Computed values

Ga12PdLa4 (Im-3m) / r2SCAN / nearest neighbours (Pd–Ga) 2.67 Å / nearest neighbours (Ga–Ga) 2.85 Å / nearest neighbours (La–Ga) 3.15 Å
VCuRbCl6 (C2) / r2SCAN+U+rVV10 / other spins edge below the valence band top 0.36 eV / other spins edge above the conduction band bottom 1.84 eV